Simulation summary

one N atom replacing one O atom in a-InGaZnO4 (at an O site originally bonded to Ga at 1.93 Å, Zn at 1.95 Å, Ga at 1.97 Å) was studied in HSE06 (relaxed in HSE06) (remark: a learned potential made the glass; not checked against measurements, and a related check on crystals missed; one site in one model), where its (0/-) thermodynamic transition level below the conduction band edge equals 0.35 eV and its acceptor ionization energy (0/-) equals 2.38 eV.